According to PBEsol on r²SCAN geometries, $\mathrm{Be_{i}}$ diffusion in AlTi$_2$C (P6$_3$/mmc, hexagonal) (remark: not checked against measurements) has a barrier to migration parallel to the (001) plane of 0.78 eV, an E$_m$ (3D), upper bound of 4.04 eV and a transition-state solution energy of Be, highest saddle, vs. elemental bulk Be of 1.15 eV.

At the detailed balance with unit sticking on optB88-vdW//rev-vdW-DF2 level, CH$_2$CCHCCH adsorbate on NiAl(100), Al-terminated (remark: the same calculation in rev-vdW-DF2 missed its lab check on binding energies) shows a log10 of the thermal desorption rate constant k$_{des}$ in s⁻¹ at 200 °C of -28.1, a log10 of the thermal desorption rate constant k$_{des}$ in s⁻¹ at 300 °C of -19.7 and a log10 of the thermal desorption rate constant k$_{des}$ in s⁻¹ at 400 °C of -13.8.

According to r²SCAN+rVV10//rev-vdW-DF2, the Ru(acac)3* → Ru(CH$_3$C(O)CHC(CH$_2$)O)(acac)2* + H* step on ruthenium (0001) bearing 13.2 adsorbed Al atoms per nm² (1.59 nm² cell, acac: acetylacetonate) (remark: the same calculation in rev-vdW-DF2 missed its lab check on clean surfaces' barriers; the surface itself rearranges; the search may have missed a lower arrangement of the layer) has an activation barrier relative to the adsorbed reactant of 0.64 eV.

At the PBE0-D3(BJ)//ωB97X-D3(BJ) level, the bimolecular gas-phase exchange SiH$_2$I$_2$ + SiCl(CH$_3$)$_3$ → SiH$_2$ClI + SiI(CH$_3$)$_3$ (remark: not checked against measurements) shows an enthalpy of activation at 298 K (singlet pathway, from separated reactants) of 154.1 kJ/mol.

At the DLPNO-CCSD(T)/CBS//B3LYP-D4 plus ωB97M-V/SMD solvation with no outer waters and a literature proton hydration energy level, the loss of H⁺ from [Ru(C$_2$H$_8$N$_2$)(H$_2$O)$_4$]²⁺ to form [Ru(C$_2$H$_8$N$_2$)(OH)(H$_2$O)$_3$]⁺ in aqueous solution (ligand, in any protonation state: ethylenediamine) (remark: the same calculation in ωB97M-V/SMD missed its lab check; the method's mean absolute error on like measurements is 4.4 log units) shows an acid dissociation constant (pKa) at 25 °C of 11.8.

According to harmonic transition-state theory on r²SCAN+rVV10//rev-vdW-DF2, RuCl2(CO)3* → RuCl2(CO)2* + CO* on Si-precovered (14.4 nm⁻²) Ru/Si-terminated CsCl-type RuSi(110) (supercell area of 0.97 nm²) (remark: the same calculation in rev-vdW-DF2 missed its lab check on clean surfaces' barriers; the surface itself rearranges; the barrier may be too high, as the path starts above the reactants' lowest state; only an estimate, as no saddle converged; may be too fast, as any rise to the separated fragments isn't counted) has a log10 of the forward rate constant in s⁻¹ at 200 °C of 3.9, a log10 of the forward rate constant in s⁻¹ at 300 °C of 5.3 and a log10 of the forward rate constant in s⁻¹ at 400 °C of 6.3.

At the transition-state theory on RPBE//r²SCAN+rVV10 level, the reaction H(g) + NH2* → NH* + H2(g) (abstraction by a radical) at a surface C atom on otherwise H-covered 2×1 surface of diamond(001) (H* on an C next to the site, 1.01 nm² cell) (remark: r2SCAN+rVV10 missed its lab check on barriers) shows a log rate (base 10, s⁻¹ per free site) with the gas at 1 Torr as the initial state, at 700 °C of 4.7, a log rate (base 10, s⁻¹ per free site) with the gas at 1 Torr as the initial state, at 900 °C of 4.8 and a log rate (base 10, s⁻¹ per free site) with the gas at 1 Torr as the initial state, at 1100 °C of 4.9.

According to PBE0-D3(BJ)/SMD//B3LYP-D4, Si-F hydrolysis of Si(SiH$_3$)$_3$-F by H2O (halogen-etched Si cluster model, aqueous) (no further explicit solvent waters, etchant at 1 M, direct pathway, no adduct) (remark: this method missed its lab check; the change with temperature is unreliable) has a log10 of the pseudo-first-order Eyring rate constant per bond in s⁻¹ at 80 °C in pure water of -7.2 and a log10 of the pseudo-first-order Eyring rate constant per bond in s⁻¹ at 160 °C in pure water of -4.3.

According to HSE06, near-interface H interstitial in SiO$_2$/Ge(001) (1.0 Å into the amorphous SiO2 from interface 2, bonded to 1 O at charge +1, bonded to 1 O at charge -1, Fermi level at the VBM of Ge, against H2 molecules) (remark: one site in one model; not checked against measurements) has a defect formation energy E$_f$ for q = +1 of 0.23 eV.

According to r2SCAN, the ($\mathrm{As_{Si}}$–$\mathrm{Ge_{Si}}$) defect complex in 4H-SiC (4H polytype, charge state +1, first Si site: 4 C neighbours at 1.88–1.89 Å, second Si site: 4 C neighbours at 1.89–1.90 Å) (remark: such values missed their lab check) has an initial-state Si 2p core-level binding energy shift relative to the pristine crystal for an atom 3.5 Å from the defect center (higher value of 2 inequivalent site types at that distance) of 0.43 eV, a Si 2p binding energy shift relative to defect-free bulk in the initial-state approximation (single atom 3.9 Å from the defect centre) of 0.29 eV, a Si 2p binding-energy shift from the defect-free crystal in the initial-state approximation (average of 2 atoms 4.1 Å from the defect center) of 0.23 eV and a Si 2p binding-energy shift from the defect-free crystal in the initial-state approximation (average of 2 atoms 4.5 Å from the defect center) of 0.22 eV.

At the r²SCAN with HSE06 band edges level, the $\mathrm{Br_{P}}$ defect in ordered In$_{0.25}$Al$_{0.75}$P (P$\bar{4}$3m, cubic) (atomically ordered alloy, each species in equilibrium with its pure elemental phase) (remark: not checked against measurements) shows an E$_{form}$ (E$_F$ at midgap) of 1.18 eV and a most stable charge state with the Fermi level at midgap of 2 e.

At the harmonic transition-state theory on RPBE//rev-vdW-DF2 level, the reaction (CH3)2NNH2* → CH3N(CH2)NH2* + H* on Rh(111) precovered with 1.9 (Cp) per nm² (1.57 nm² cell) (remark: any barrier to entering the layer is left out; may be too fast, as any rise to the separated fragments isn't counted) shows a log10 of the reactive uptake coefficient at 300 °C, excluding site blocking by the layer of -13.5.

According to optB88-vdW//rev-vdW-DF2, SiH$_3$Cl* → SiH$_3$* + Cl* on a NiSi(111) slab (Ni/Si-terminated) with a preadsorbed EtCp coverage of 1.9 nm⁻² (surface cell area 1.54 nm²) (remark: the same calculation in rev-vdW-DF2 missed its lab check on clean surfaces' barriers; an adsorbed state may be short-lived) has an activation barrier relative to the adsorbed reactant of 0.18 eV.

According to r²SCAN+rVV10 + harmonic transition-state theory on rescaled r²SCAN geometries and vibrations, F migration by the interstitial mechanism in Ta5N6 (P63/mcm) (in the fastest direction, along [001], under 1 bar of F2, as if the solution stayed dilute and no compound formed) (remark: not checked against measurements; the real crystal is probably full of vacancies, unlike this ideal one; one saddle of the network is mostly a move of host atoms, with an assumed prefactor) has a log₁₀ of the permeability Φ (atoms m⁻¹ s⁻¹) at 800 °C of 7.4.

According to r²SCAN+rVV10 on rescaled r²SCAN geometries, the $\mathrm{F_{i}}$ defect in MoN (Pnma, orthorhombic) (HF/H$_2$ atmosphere at 1 bar per gas, in the absence of compound formation) (remark: not checked against measurements; the defect's cell may have distorted, which slightly raises its energy) has a log10 of the equilibrium concentration of dissolved F in atoms per host atom at 100 °C of -63.3, a log10 of the equilibrium concentration of dissolved F in atoms per host atom at 400 °C of -37.5 and a log10 of the equilibrium concentration of dissolved F in atoms per host atom at 800 °C of -25.4.

According to r²SCAN+rVV10, a slab model of the orthorhombic Pca21 Hf$_{0.5}$Zr$_{0.5}$O$_2$ (011) surface (free-standing, 16 cation layers) (polar axis along c, alternating Hf and Zr planes, clean surfaces) (remark: not checked against measurements; unsure, as the film's gap is nearly or fully closed in r2SCAN+rVV10; it may have no barrier to the lower form; only metastable) has an electron potential energy in vacuum outside the positive polar surface minus that outside the negative one of -4.38 eV.